WFe2B2 [P4/mbm] by DFT (r2SCAN) -> bulk modulus K 262 GPa
TiNiP [Pnma, #62] by DFT (r2SCAN) -> formation energy from the elements -1.1 eV atom⁻¹
CoGe₂(201) slab [Cmce, #64], nonmagnetic calculation by DFT (r2SCAN) -> surface energy σ 1.2 J m-2
Ba₄Pt₃Ge₁₂Si₄P₄ [P4̄3n, #218] by r2SCAN+rVV10 -> formation energy from the elements -0.5 eV atom⁻¹